When N diffusion along the coincidence interface of Ru(0001) with O-terminated α-quartz SiO2(0001) (lattices matched 13:4 by surface cells, in-plane rotation 13.9°, SiO2 lattice strained to fit by -0.9% and -0.9%) is calculated with RPBE (remark: the same calculation in r2SCAN missed its lab check; an idealized interface; some host atoms leave their sites in the lowest form), the relative energy of interstitial N, referenced to the most stable N state there is 0.00 eV.